Simulation summary

## monoclinic Hg₃NI₃ (Pm)
HISS+SOC results
calculated lowest direct band-gap energy E_dir: 1.035 eV

## rhombohedral Pt₄Au (R-3m)
DFT-PBEsol results
cell volume per atom: 15.4 Å^3/atom

## orthorhombic MnSiO₃ (Pmma)
B1WC results
remark: not the ground state
largest atomic spin magnetic moment: 4.524 μ_B

## orthorhombic PbHg₂ZnTe₄ (Pmm2)
DFT-HSE06 results
calculated bandgap energy: 0.73 eV

## orthorhombic Rb₂TeS₂ (Cmc2₁), (001)-plane biaxial strain: +3%, cell clamped out of plane
DFT-PBEsol results
remark: doubtful
static dielectric constant: 11.4

## trigonal Cs₂PuCl₆ (P-3m1), +0.8% biaxial strain parallel to (11-20)
PBE0 results
calculated bandgap energy: 3.83 eV

## monoclinic BaSrPtCl (P2₁/m)
DFT-r2SCAN results
formation energy per atom: -1.56 eV/atom

## SnTi3CGe3 (P3m1)
DFT-HSE06 results
calculated bandgap energy: 0.00 eV

## orthorhombic Sr₂NiP (Amm2)
DFT-PBEsol results
bulk modulus K: 42 GPa

## Ag2SiSe3 (P21/c)
HSEsol+SOC results
calculated bandgap energy: 1.60 eV

## tetragonal ZnAg₅ (P4/mmm)
DFT (LDA) results
remark: without LO-TO splitting
maximum zone-center phonon frequency (no LO-TO splitting): 208 cm⁻¹

## tetragonal Mo₂Ge (I4/mmm)
DFT-HSE06 results
formation energy per atom: 0.01 eV/atom